Relaxed structures from a DFT study of C on B's site next to C on N's site in BN (F-43m)

They can include metastable forms and reference structures, such as a clean host or a free molecule. Learned potentials proposed many of the starting structures, and made any amorphous part.

A periodic cell (B127C2N127, charge +1, net moment 1 μB), relaxed in HSE06:
256
Lattice="-7.1926 7.1926 7.1926 7.1926 -7.1926 7.1926 7.1926 7.1926 -7.1926" pbc="T T T"
B 7.185 5.413 -5.4
N 4.495 4.496 -4.494
N 8.108 4.515 -4.455
N 6.292 6.295 -4.498
B 3.594 3.596 -3.595
B 7.181 3.587 -3.576
B 5.387 5.393 -3.595
C 8.978 5.382 -3.584
B 7.187 7.194 -3.615
B 5.395 8.989 -3.602
N 4.493 2.696 -2.696
N 8.086 2.694 -2.692
N 2.697 4.495 -2.697
N 6.288 4.491 -2.692
N 9.849 4.515 -2.714
N 4.495 6.292 -2.698
N 8.106 6.257 -2.712
N 2.698 8.092 -2.696
N 6.301 8.081 -2.699
B 3.592 1.797 -1.798
B 7.186 1.791 -1.792
B 10.783 1.8 -1.801
B 5.386 3.59 -1.792
B 8.969 3.587 -1.788
B 3.594 5.393 -1.797
B 7.181 5.372 -1.787
B 1.8 7.194 -1.795
B 5.394 7.188 -1.8
B 3.599 8.987 -1.801
N 8.089 0.897 -0.898
N 11.683 0.903 -0.904
N 2.695 2.697 -0.9
N 6.289 2.693 -0.895
N 9.885 2.704 -0.905
N 0.899 4.496 -0.899
N 4.493 4.493 -0.897
N 8.086 4.491 -0.894
N 2.698 6.293 -0.898
N 6.298 6.29 -0.904
N 0.902 8.096 -0.894
N 4.498 8.089 -0.901
N 2.699 9.892 -0.898
B 7.193 -0.002 0.002
B 10.786 0.002 -0.003
B 1.794 1.8 -0.006
B 5.39 1.794 0.004
B 8.986 1.797 0.001
B 12.581 1.802 -0.005
B 3.593 3.593 0.002
B 7.185 3.59 0.008
B 10.785 3.599 0
B 1.798 5.393 0.002
B 5.392 5.389 0.002
B 8.989 5.393 0.006
B 0.005 7.195 0.006
B 3.597 7.19 -0.001
B 7.194 7.188 0
B 1.802 8.992 0.003
B 5.4 8.984 -0.006
B 0.002 10.793 0.002
B 1.79 12.593 -0.013
N 4.492 -0.898 0.901
N 8.091 -0.9 0.899
N 11.686 -0.897 0.898
N 2.691 0.896 0.893
N 6.292 0.896 0.901
N 9.888 0.901 0.897
N 13.48 0.902 0.893
N 0.896 2.697 0.897
N 4.492 2.692 0.902
N 8.09 2.696 0.901
N 2.696 4.493 0.9
N 6.291 4.493 0.901
N 0.901 6.294 0.902
N 4.496 6.292 0.898
N 8.091 6.292 0.899
N -0.895 8.096 0.904
N 2.699 8.093 0.9
N 0.903 9.902 0.91
N -0.893 11.69 0.908
N 0.879 13.489 0.879
B 7.197 -1.798 1.799
B 10.787 -1.797 1.798
B 1.775 -0.006 1.76
B 5.401 0.002 1.805
B 8.99 0.001 1.798
B 12.58 0.005 1.792
B -0.008 1.803 1.788
B 3.593 1.791 1.801
B 7.192 1.797 1.801
B 10.786 1.8 1.796
B 1.797 3.594 1.798
B 5.391 3.593 1.801
B 8.989 3.596 1.8
B 0 5.394 1.798
B 3.595 5.391 1.798
B 7.191 5.393 1.8
B -1.796 7.194 1.801
B 1.799 7.19 1.8
B 5.394 7.19 1.797
B 0.002 8.992 1.803
B 3.598 8.985 1.795
B -1.799 10.792 1.802
B 1.811 10.787 1.802
N 4.49 -2.689 2.7
N 8.092 -2.697 2.696
N 6.296 -0.899 2.7
N 9.89 -0.898 2.697
N 0.889 0.901 2.698
N 4.5 0.896 2.702
N 8.092 0.899 2.699
N 11.687 0.899 2.695
N -0.901 2.697 2.695
N 2.696 2.692 2.698
N 6.294 2.697 2.699
N 9.889 2.698 2.697
N 0.898 4.493 2.697
N 4.494 4.493 2.698
N 8.091 4.495 2.697
N -0.899 6.293 2.698
N 2.697 6.293 2.697
N 6.292 6.293 2.696
N -2.696 8.094 2.698
N 0.9 8.093 2.699
N 4.494 8.093 2.695
N -0.894 9.896 2.702
N 2.697 9.892 2.697
C 2.619 -0.897 2.775
B 7.195 -3.595 3.596
B 5.407 -1.792 3.604
B 8.992 -1.797 3.597
B 3.634 -0.006 3.618
B 7.197 0.002 3.6
B 10.787 0 3.595
B 1.799 1.797 3.594
B 5.4 1.8 3.6
B 8.991 1.799 3.597
B 0 3.596 3.593
B 3.596 3.594 3.597
B 7.193 3.597 3.597
B -1.799 5.394 3.595
B 1.798 5.392 3.596
B 5.392 5.393 3.595
B -3.597 7.193 3.596
B -0.001 7.19 3.598
B 3.594 7.19 3.595
B 7.189 7.194 3.594
B -1.8 8.99 3.6
B 1.795 8.985 3.599
B 5.39 8.992 3.592
B 3.592 10.787 3.583
N 4.483 -4.483 4.491
N 8.09 -4.494 4.493
N 6.295 -2.696 4.495
N 4.515 -0.897 4.515
N 8.093 -0.898 4.498
N 2.696 0.901 4.505
N 6.298 0.901 4.5
N -2.695 2.694 4.494
N 0.9 2.694 4.494
N 4.497 2.697 4.498
N 8.093 2.698 4.497
N -4.495 4.495 4.494
N -0.899 4.494 4.494
N 2.697 4.493 4.496
N 6.293 4.496 4.495
N -2.698 6.293 4.495
N 0.898 6.292 4.495
N 4.492 6.294 4.493
N 8.089 6.295 4.493
N -0.901 8.09 4.497
N 2.694 8.093 4.494
N 6.287 8.096 4.492
B 5.392 -3.592 5.392
B 8.99 -3.596 5.394
B 3.601 -1.78 5.401
B 7.197 -1.796 5.398
B 1.816 0.001 5.4
B 5.409 0.004 5.408
B 0.004 1.794 5.39
B 3.606 1.803 5.402
B 7.197 1.801 5.398
B -1.794 3.592 5.388
B 1.8 3.596 5.394
B 5.397 3.598 5.396
B 8.991 3.597 5.391
B -3.598 5.395 5.389
B 0.002 5.392 5.392
B 3.596 5.394 5.394
B 7.189 5.396 5.39
B -1.801 7.191 5.394
B 1.796 7.19 5.395
B 5.388 7.195 5.389
N 6.288 -4.492 6.289
N 4.486 -2.695 6.286
N 2.699 -0.898 6.295
N 6.3 -0.897 6.301
N 0.9 0.889 6.286
N 4.5 0.902 6.299
N -0.897 2.693 6.29
N 2.699 2.697 6.295
N 6.297 2.701 6.298
N -2.697 4.494 6.293
N 0.9 4.494 6.293
N 4.497 4.496 6.296
N 8.091 4.496 6.292
N -4.498 6.293 6.291
N -0.9 6.292 6.293
N 2.696 6.293 6.293
N 6.286 6.296 6.286
N -2.7 8.089 6.294
B 7.19 -3.594 7.19
B 5.395 -1.794 7.194
B 3.602 0.005 7.199
B 1.803 1.796 7.192
B 5.399 1.802 7.198
B -3.584 3.585 7.178
B 0.006 3.592 7.188
B 3.599 3.598 7.195
B -1.786 5.387 7.18
B 1.799 5.394 7.192
B 5.393 5.399 7.191
B -3.604 7.195 7.185
B 7.178 7.197 7.177
N 4.491 -4.493 8.088
N 2.695 -2.696 8.091
N 6.291 -2.697 8.09
N 4.496 -0.897 8.093
N -0.898 0.897 8.088
N 2.698 0.899 8.092
N -2.696 2.698 8.09
N 0.9 2.694 8.089
N 4.498 2.7 8.095
N -4.499 4.504 8.096
N -0.899 4.494 8.09
N 2.697 4.496 8.092
B -3.535 5.349 8.929
B 5.391 -3.594 8.988
B 3.596 -1.797 8.992
B 1.798 0 8.992
B 0.003 1.795 8.987
B 3.598 1.8 8.993
B -1.784 3.585 8.978
B 1.8 3.596 8.99
N 4.495 -2.697 9.889
N 2.697 -0.898 9.889
N 0.897 0.9 9.888
N -0.901 2.699 9.888
N 2.697 2.698 9.89
B 3.596 -3.597 10.787
B 1.797 -1.797 10.787
B 1.797 1.799 10.788
N 2.695 0.899 11.687
B 1.793 0.002 12.582
B -0.004 1.801 12.582
N 0.893 0.901 13.481

A periodic cell (B127C2N127), relaxed in HSE06:
256
Lattice="-7.1926 7.1926 7.1926 7.1926 -7.1926 7.1926 7.1926 7.1926 -7.1926" pbc="T T T"
B 7.194 5.397 -5.392
B 5.393 7.194 -5.394
N 4.495 4.497 -4.494
N 8.098 4.504 -4.494
N 6.294 6.294 -4.494
N 4.495 8.092 -4.495
B 3.595 3.597 -3.596
B 7.193 3.596 -3.594
B 5.393 5.394 -3.595
B 8.992 5.389 -3.577
B 3.595 7.193 -3.596
B 7.19 7.192 -3.595
N 4.494 2.697 -2.697
N 2.696 4.496 -2.697
N 6.292 4.495 -2.696
N 9.873 4.482 -2.696
N 4.495 6.293 -2.697
N 8.091 6.292 -2.695
N 2.697 8.093 -2.697
B 3.595 1.798 -1.799
B 10.788 1.801 -1.799
B 5.392 3.595 -1.797
B 8.985 3.591 -1.799
B 3.594 5.394 -1.798
B 7.189 5.39 -1.794
B 5.393 7.191 -1.798
B 3.596 8.991 -1.798
B 1.8 10.792 -1.798
N 0.899 0.9 -0.899
N 4.494 0.898 -0.898
N 8.089 0.898 -0.898
N 11.688 0.9 -0.9
N 2.696 2.698 -0.899
N 6.29 2.695 -0.896
N 9.887 2.696 -0.899
N 4.494 4.493 -0.897
N 8.086 4.492 -0.896
N 2.696 6.293 -0.9
N 6.292 6.292 -0.898
N 0.9 8.094 -0.899
N 4.495 8.09 -0.901
N 2.698 9.893 -0.898
N 0.901 11.691 -0.896
B 0 0.003 0.001
B 10.789 0.001 -0.001
B 1.794 1.802 -0.004
B 5.392 1.795 0.002
B 8.99 1.798 0
B 3.593 3.596 0.001
B 7.19 3.594 0.002
B 1.795 5.395 -0.002
B 5.392 5.393 0.002
B 8.985 5.395 0.005
B 3.595 7.192 -0.001
B 7.193 7.19 0
B 1.798 8.991 0
B 5.394 8.988 -0.003
B 0.002 10.791 0.002
N 0.905 -0.896 0.906
N 11.688 -0.898 0.899
N -0.899 0.9 0.899
N 2.695 0.902 0.897
N 6.285 0.898 0.906
N 9.89 0.899 0.898
N 0.897 2.699 0.898
N 4.492 2.691 0.906
N 8.089 2.696 0.901
N 2.696 4.495 0.899
N 6.29 4.493 0.902
N 9.887 4.495 0.901
N 0.899 6.294 0.9
N 4.494 6.293 0.899
N 8.086 6.293 0.904
N -0.899 8.094 0.901
N 2.697 8.091 0.898
N 0.9 9.893 0.901
N 4.496 9.885 0.894
N -0.897 11.691 0.902
B 10.789 -1.798 1.798
B 1.795 0.014 1.795
B 5.4 -0.019 1.8
B 8.992 0.001 1.797
B -0.005 1.802 1.794
B 3.582 1.801 1.795
B 7.192 1.796 1.8
B 10.789 1.799 1.797
B 1.794 3.601 1.794
B 5.392 3.595 1.801
B 8.99 3.596 1.798
B -0.002 5.395 1.795
B 3.595 5.395 1.798
B 7.189 5.394 1.801
B 1.797 7.192 1.797
B 5.394 7.193 1.798
B 0 8.991 1.798
B 3.595 8.989 1.797
B -1.798 10.792 1.801
B 1.8 10.789 1.8
N 2.717 -0.863 2.718
N 6.307 -0.901 2.681
N 9.89 -0.899 2.696
N 0.897 0.902 2.695
N 4.459 0.879 2.718
N 8.094 0.901 2.696
N -0.899 2.697 2.696
N 2.695 2.699 2.695
N 6.285 2.691 2.698
N 9.89 2.698 2.697
N -2.697 4.496 2.696
N 0.899 4.495 2.696
N 4.494 4.495 2.699
N 8.089 4.494 2.698
N -0.9 6.293 2.696
N 2.697 6.293 2.697
N 6.291 6.294 2.699
N -2.698 8.093 2.697
N 0.898 8.091 2.697
N 4.495 8.092 2.696
N -0.898 9.893 2.698
N 2.695 9.887 2.696
B 3.594 -3.596 3.595
B 7.19 -3.594 3.597
B 5.39 -1.794 3.585
B 8.988 -1.797 3.596
C 3.601 -0.005 3.601
B 7.192 0.002 3.595
B -1.799 1.798 3.595
B 1.795 1.801 3.582
B 5.4 1.796 3.615
B 8.992 1.8 3.596
B -3.596 3.597 3.595
B 0 3.596 3.593
B 3.597 3.599 3.597
B 7.192 3.596 3.599
B -1.798 5.394 3.594
B 1.798 5.395 3.595
B 5.394 5.396 3.598
B -3.597 7.193 3.596
B -0.001 7.192 3.595
B 3.596 7.194 3.596
B -1.799 8.991 3.596
B 1.796 8.989 3.596
N 4.493 -4.494 4.494
N 8.092 -4.496 4.495
N 6.295 -2.699 4.492
C 4.463 -0.867 4.464
N 8.09 -0.897 4.494
N -0.899 0.898 4.495
N 2.717 0.879 4.46
N 6.307 0.915 4.497
N -2.697 2.697 4.495
N 0.905 2.691 4.493
N 4.497 2.697 4.498
N 8.096 2.703 4.496
N -4.494 4.497 4.495
N -0.897 4.493 4.494
N 2.698 4.495 4.495
N 6.294 4.496 4.497
N -2.697 6.293 4.495
N 0.899 6.293 4.495
N 4.496 6.294 4.496
N -4.496 8.092 4.496
N -0.901 8.09 4.495
N 2.696 8.092 4.495
N 0.893 9.885 4.496
B 7.19 -5.392 5.394
B 5.391 -3.588 5.392
B 8.988 -3.594 5.394
B 3.585 -1.794 5.39
B 7.184 -1.795 5.392
B 1.8 -0.019 5.4
B 5.39 0.011 5.39
B 8.988 0.001 5.393
B 0.001 1.795 5.392
B 3.615 1.796 5.4
B 7.198 1.803 5.394
B -1.797 3.595 5.393
B 1.801 3.595 5.392
B 5.399 3.599 5.399
B -3.595 5.394 5.393
B 0.001 5.393 5.393
B 3.598 5.396 5.395
B 7.194 5.396 5.396
B -5.395 7.194 5.394
B -1.798 7.191 5.393
B 1.798 7.193 5.394
B 5.395 7.195 5.395
B -0.003 8.988 5.395
N 6.292 -4.494 6.293
N 4.491 -2.699 6.296
N 8.09 -2.696 6.292
N 2.681 -0.901 6.307
N 6.295 -0.895 6.296
N 0.905 0.898 6.285
N 4.497 0.915 6.307
N -0.897 2.695 6.29
N 2.698 2.691 6.285
N 6.296 2.702 6.297
N -2.696 4.495 6.293
N 0.901 4.493 6.29
N 4.496 4.496 6.294
N -4.494 6.294 6.294
N -0.899 6.292 6.293
N 2.698 6.294 6.292
N 6.295 6.295 6.296
B 5.393 -5.392 7.191
B 3.597 -3.594 7.19
B 7.189 -3.593 7.189
B 5.391 -1.795 7.184
B 3.594 0.002 7.192
B 7.19 -0.001 7.19
B 1.8 1.796 7.192
B 5.394 1.803 7.198
B -3.594 3.596 7.193
B 0.002 3.594 7.19
B 3.599 3.596 7.193
B -5.392 5.397 7.194
B -1.794 5.39 7.19
B 1.8 5.394 7.19
B 5.396 5.396 7.194
B -3.596 7.192 7.19
B 0 7.19 7.193
N 4.495 -4.496 8.092
N 6.292 -2.696 8.091
N 4.493 -0.897 8.091
N -0.898 0.898 8.089
N 2.695 0.901 8.094
N 0.9 2.696 8.089
N 4.496 2.703 8.096
N -4.495 4.504 8.098
N -0.896 4.492 8.087
N 2.698 4.494 8.089
N -2.696 6.292 8.092
N 0.903 6.293 8.086
B 5.393 -3.594 8.988
B 3.595 -1.797 8.988
B 1.796 0.001 8.992
B 5.393 0.001 8.988
B 0 1.798 8.991
B 3.595 1.8 8.992
B -1.799 3.591 8.986
B 1.798 3.596 8.99
B -3.578 5.389 8.993
B 0.005 5.395 8.986
N 2.696 -0.899 9.89
N 0.898 0.899 9.891
N -0.899 2.696 9.887
N 2.697 2.698 9.891
N -2.696 4.482 9.874
N 0.9 4.495 9.887
B 1.798 -1.798 10.789
B -0.001 0.001 10.79
B -1.8 1.801 10.788
B 1.797 1.799 10.79
N 0.899 -0.898 11.689
N -0.9 0.9 11.688

A periodic cell (B127C2N127, charge +1, net moment 1 μB), relaxed in DD-r2SCAN (22.4% exact exchange):
256
Lattice="-7.1836 7.1836 7.1836 7.1836 -7.1836 7.1836 7.1836 7.1836 -7.1836" pbc="T T T"
B 7.175 5.407 -5.394
N 4.489 4.491 -4.488
N 6.284 6.287 -4.492
N 8.097 4.509 -4.449
B 3.589 3.592 -3.59
B 7.171 3.582 -3.57
B 5.38 5.387 -3.59
C 8.964 5.375 -3.577
B 7.176 7.186 -3.61
B 5.387 8.978 -3.597
N 4.487 2.692 -2.692
N 8.076 2.691 -2.688
N 2.693 4.49 -2.693
N 6.28 4.485 -2.688
N 9.836 4.509 -2.71
N 8.094 6.249 -2.707
N 4.489 6.284 -2.694
N 2.695 8.082 -2.693
N 6.293 8.071 -2.696
B 3.588 1.795 -1.795
B 7.176 1.788 -1.789
B 10.769 1.797 -1.798
B 5.378 3.585 -1.789
B 8.957 3.582 -1.784
B 3.589 5.386 -1.794
B 7.171 5.365 -1.783
B 1.798 7.185 -1.793
B 5.387 7.179 -1.798
B 3.595 8.976 -1.799
N 8.079 0.896 -0.896
N 11.668 0.902 -0.902
N 2.691 2.693 -0.899
N 6.281 2.689 -0.893
N 9.872 2.7 -0.903
N 0.897 4.49 -0.897
N 4.487 4.487 -0.895
N 8.075 4.485 -0.893
N 2.694 6.285 -0.896
N 6.29 6.281 -0.903
N 0.901 8.086 -0.892
N 4.493 8.079 -0.9
N 2.696 9.879 -0.896
N 0.898 11.675 -0.899
B 7.183 -0.002 0.003
B 10.772 0.002 -0.002
B 1.791 1.798 -0.005
B 5.383 1.792 0.005
B 8.974 1.795 0.002
B 12.565 1.8 -0.005
B 3.588 3.588 0.003
B 7.176 3.585 0.009
B 10.771 3.594 0.001
B 1.796 5.387 0.002
B 5.385 5.382 0.003
B 8.978 5.387 0.007
B 0.005 7.186 0.007
B 3.593 7.181 0
B 7.185 7.179 0
B 1.8 8.981 0.004
B 5.393 8.973 -0.006
B 0.002 10.78 0.002
B 1.787 12.578 -0.013
N 4.487 -0.897 0.901
N 8.081 -0.899 0.899
N 11.671 -0.896 0.897
N 2.688 0.895 0.893
N 6.284 0.894 0.901
N 9.875 0.9 0.896
N 13.462 0.901 0.893
N 0.894 2.693 0.896
N 4.486 2.689 0.902
N 8.079 2.692 0.9
N 11.669 2.697 0.895
N 2.692 4.487 0.9
N 6.283 4.487 0.9
N 0.9 6.286 0.901
N 4.49 6.284 0.897
N 8.081 6.284 0.898
N -0.894 8.086 0.903
N 2.695 8.083 0.899
N 0.902 9.89 0.91
N -0.892 11.676 0.907
N 0.877 13.471 0.878
B 7.188 -1.796 1.798
B 10.773 -1.794 1.796
B 1.77 -0.005 1.757
B 5.394 0.003 1.804
B 8.979 0.001 1.797
B 12.564 0.005 1.79
B -0.009 1.802 1.787
B 3.588 1.789 1.8
B 7.183 1.795 1.8
B 10.772 1.798 1.794
B 1.794 3.59 1.796
B 5.384 3.588 1.799
B 8.977 3.592 1.798
B 0 5.388 1.797
B 3.591 5.385 1.797
B 7.181 5.386 1.798
B -1.794 7.186 1.799
B 1.797 7.181 1.798
B 5.388 7.181 1.795
B 0.002 8.981 1.802
B 3.594 8.973 1.793
B -1.797 10.778 1.8
B 1.809 10.772 1.801
N 4.484 -2.685 2.696
N 8.082 -2.694 2.694
N 6.288 -0.898 2.697
N 9.877 -0.897 2.694
N 0.887 0.9 2.694
N 4.495 0.895 2.7
N 8.082 0.898 2.696
N 11.672 0.898 2.692
N -0.901 2.694 2.692
N 2.692 2.688 2.695
N 6.286 2.693 2.696
N 9.877 2.694 2.694
N -2.695 4.49 2.694
N 0.897 4.488 2.694
N 4.488 4.487 2.695
N 8.081 4.49 2.694
N -0.898 6.286 2.695
N 2.693 6.285 2.694
N 6.284 6.285 2.693
N -2.693 8.084 2.696
N 0.898 8.083 2.697
N 4.488 8.083 2.692
N -0.893 9.884 2.699
N 2.694 9.88 2.694
C 2.609 -0.89 2.778
B 7.186 -3.591 3.592
B 5.4 -1.789 3.6
B 8.98 -1.795 3.593
B 3.63 -0.005 3.617
B 7.188 0.003 3.597
B 10.774 0 3.591
B 1.797 1.795 3.591
B 5.393 1.798 3.596
B 8.98 1.797 3.593
B 0 3.591 3.589
B 3.591 3.59 3.593
B 7.183 3.592 3.593
B -1.797 5.387 3.591
B 1.796 5.386 3.592
B 5.385 5.387 3.592
B -3.593 7.184 3.592
B -0.001 7.181 3.594
B 3.59 7.181 3.591
B 7.18 7.185 3.59
B -1.798 8.979 3.597
B 1.792 8.973 3.595
B 5.384 8.981 3.588
B 3.586 10.772 3.579
N 4.477 -4.477 4.485
N 8.079 -4.489 4.488
N 6.286 -2.693 4.49
N 4.509 -0.896 4.51
N 8.083 -0.897 4.493
N 2.693 0.9 4.5
N 6.29 0.9 4.496
N -2.692 2.691 4.489
N 0.898 2.691 4.489
N 4.491 2.693 4.493
N 8.083 2.695 4.492
N -4.49 4.49 4.489
N -0.898 4.488 4.489
N 2.694 4.488 4.49
N 6.285 4.49 4.49
N -2.695 6.285 4.49
N 0.897 6.284 4.49
N 4.486 6.286 4.488
N 8.078 6.287 4.488
N -0.9 8.08 4.492
N 2.691 8.083 4.489
N 6.279 8.086 4.486
B 7.179 -5.384 5.383
B 5.385 -3.587 5.386
B 8.978 -3.591 5.388
B 3.597 -1.777 5.396
B 7.187 -1.794 5.392
B 1.814 0.003 5.395
B 5.402 0.004 5.402
B 0.004 1.792 5.383
B 3.601 1.802 5.396
B 7.188 1.799 5.392
B -1.792 3.587 5.381
B 1.798 3.591 5.387
B 5.39 3.594 5.39
B 8.979 3.593 5.385
B -3.594 5.388 5.383
B 0.002 5.385 5.385
B 3.591 5.388 5.388
B 7.179 5.39 5.384
B -1.799 7.182 5.388
B 1.794 7.181 5.389
B 5.381 7.186 5.382
N 6.28 -4.486 6.282
N 4.48 -2.691 6.279
N 2.695 -0.897 6.287
N 6.292 -0.896 6.294
N 0.9 0.888 6.278
N 4.495 0.901 6.292
N -0.895 2.689 6.283
N 2.695 2.694 6.288
N 6.289 2.698 6.291
N -2.693 4.488 6.285
N 0.898 4.488 6.285
N 4.491 4.491 6.289
N -4.493 6.285 6.283
N -0.899 6.284 6.286
N 2.692 6.286 6.285
N 6.278 6.288 6.279
N -2.697 8.078 6.287
B 7.181 -3.59 7.181
B 5.388 -1.792 7.186
B 3.597 0.005 7.191
B 1.801 1.794 7.184
B 5.392 1.8 7.19
B -3.58 3.579 7.168
B 0.006 3.587 7.179
B 3.594 3.594 7.187
B -1.783 5.38 7.17
B 1.796 5.387 7.184
B 5.385 5.392 7.183
B -3.6 7.187 7.177
B 7.169 7.188 7.169
N 2.692 -2.693 8.082
N 6.282 -2.693 8.08
N 4.49 -0.896 8.083
N -0.897 0.895 8.079
N 2.695 0.898 8.083
N -2.692 2.694 8.08
N 0.899 2.691 8.079
N 4.493 2.697 8.086
N -4.493 4.499 8.087
N -0.897 4.488 8.08
N 2.694 4.49 8.082
B -3.521 5.333 8.909
B 5.384 -3.59 8.977
B 3.591 -1.794 8.981
B 1.796 0 8.981
B 0.003 1.792 8.976
B 3.593 1.798 8.982
B -1.781 3.579 8.967
B 1.797 3.591 8.98
N 2.693 -0.897 9.878
N 0.896 0.898 9.876
N -0.9 2.695 9.875
N 2.693 2.694 9.878
B 3.592 -3.592 10.774
B 1.794 -1.795 10.774
B 1.795 1.797 10.775
N 2.691 0.898 11.673
B 1.791 0.003 12.566
N 0.892 0.9 13.464
